Computed values

Compound  Symmetry  Functional  Result
GeMg$_{2}$N$_{4}$Si  Pmn2$_{1}$  r2SCAN shifted to the HSE06 gap  n$_{∞}$ 2.04; optical permittivity ε$_{opt}$ 4.15; refractive index n (λ = 589 nm) 2.08; long-wavelength birefringence 0.043; birefringence value (Δn) at λ = 589 nm 0.050; V$_{d}$ 36
CuGd$_{3}$S$_{7}$Sn  P6$_{3}$  r2SCAN shifted to the HSE06 gap  n$_{∞}$ 2.61; optical permittivity ε$_{opt}$ 6.82; refractive index n (λ = 589 nm) 2.80; long-wavelength birefringence 0.034; birefringence value (Δn) at λ = 589 nm 0.056; lowest photon energy with direct absorption coefficient α$_{dir}$ ≥ 1 μm⁻¹ 2.76 eV
AsNa$_{2}$O$_{4}$Rb  I-42m  r2SCAN shifted to the HSE06 gap  n$_{∞}$ 1.59; optical permittivity ε$_{opt}$ 2.53; refractive index n (λ = 589 nm) 1.61; long-wavelength birefringence 0.004; birefringence value (Δn) at λ = 589 nm 0.005; V$_{d}$ 53
AuBiO$_{2}$  P2$_{1}$/m  r2SCAN shifted to the HSE06 gap  n$_{∞}$ 2.56; optical permittivity ε$_{opt}$ 6.56; refractive index n (λ = 589 nm) 2.78; long-wavelength birefringence 0.191; birefringence value (Δn) at λ = 589 nm 0.352; lowest photon energy with direct absorption coefficient α$_{dir}$ ≥ 1 μm⁻¹ 2.51 eV
IrLi$_{4}$O$_{5}$  P-1  r2SCAN shifted to the HSE06 gap  n$_{∞}$ 2.43; optical permittivity ε$_{opt}$ 5.92; refractive index n (λ = 589 nm) 3.00; long-wavelength birefringence 0.204; birefringence value (Δn) at λ = 589 nm 0.517; lowest photon energy with direct absorption coefficient α$_{dir}$ ≥ 1 μm⁻¹ 2.18 eV
Rb2TiSe3  Cmcm  r2SCAN+rVV10 shifted to the HSE06 gap  n$_{∞}$ 2.39; optical permittivity ε$_{opt}$ 5.70; refractive index n (λ = 589 nm) 2.34; long-wavelength birefringence 0.439; birefringence value (Δn) at λ = 589 nm 0.461; lowest photon energy with direct absorption coefficient α$_{dir}$ ≥ 1 μm⁻¹ 1.66 eV
I$_{2}$PuSe$_{2}$  P-1  r2SCAN+rVV10 shifted to the HSE06 gap  n$_{∞}$ 2.82; optical permittivity ε$_{opt}$ 7.95; refractive index n (λ = 589 nm) 2.32; long-wavelength birefringence 0.344; birefringence value (Δn) at λ = 589 nm 0.393; lowest photon energy with direct absorption coefficient α$_{dir}$ ≥ 1 μm⁻¹ 0.96 eV
6-manganese tetraphosphide  P-1  r2SCAN shifted to the HSE06 gap  n$_{∞}$ 3.69; optical permittivity ε$_{opt}$ 13.6; refractive index n (λ = 589 nm) 4.30; long-wavelength birefringence 0.107; birefringence value (Δn) at λ = 589 nm 0.366; lowest photon energy with direct absorption coefficient α$_{dir}$ ≥ 1 μm⁻¹ 1.92 eV
CdLiPSe$_{4}$  I-4  r2SCAN+rVV10 shifted to the HSE06 gap  n$_{∞}$ 2.34; optical permittivity ε$_{opt}$ 5.46; refractive index n (λ = 589 nm) 2.48; long-wavelength birefringence 0.113; birefringence value (Δn) at λ = 589 nm 0.118; V$_{d}$ 12
AmBaCrO$_{6}$Sr  C2/c  r2SCAN+U shifted to the HSE06 gap  n$_{∞}$ 2.45; optical permittivity ε$_{opt}$ 6.02; refractive index n (λ = 589 nm) 3.44; long-wavelength birefringence 0.268; birefringence value (Δn) at λ = 589 nm 1.486; lowest photon energy with direct absorption coefficient α$_{dir}$ ≥ 1 μm⁻¹ 1.94 eV
CK$_{2}$O$_{7}$PSc  P2$_{1}$/m  r2SCAN shifted to the HSE06 gap  n$_{∞}$ 1.55; optical permittivity ε$_{opt}$ 2.40; refractive index n (λ = 589 nm) 1.56; long-wavelength birefringence 0.076; birefringence value (Δn) at λ = 589 nm 0.080; V$_{d}$ 60
F$_{6}$Li$_{2}$NiTl$_{2}$  R-3m  r2SCAN+U shifted to the HSE06 gap  n$_{∞}$ 1.73; optical permittivity ε$_{opt}$ 2.99; refractive index n (λ = 589 nm) 1.76; long-wavelength birefringence 0.031; birefringence value (Δn) at λ = 589 nm 0.034; V$_{d}$ 33